Simulation summary

AlCo2Si [Fm-3m, #225] (spins alternating (111) planes) was studied in DFT-PBEsol, where its calculated density equals 6.708 g/cc and its ⟨d_NN⟩ equals 2.405 angstrom.